DFT results

Compound  System  Theory  Remark  ΔEB(Si 2p) referenced to the mean EB inside the Si without the defect [eV]
SiO2 on Si(001) (model 3)  Si atom (bonded to 1 H at 1.59 Å and 3 Si at 2.33 to 2.34 Å; bonded to the added H; 8.6 Å into the Si from the other interface) at interstitial H (charge +1; 8.3 Å into the Si from the interface) in a stack  HSE06 ΔSCF  atoms' shifts narrowly missed their lab check; one small model of the interface; the frozen core made Si's shifts 12% too large in test molecules  1.14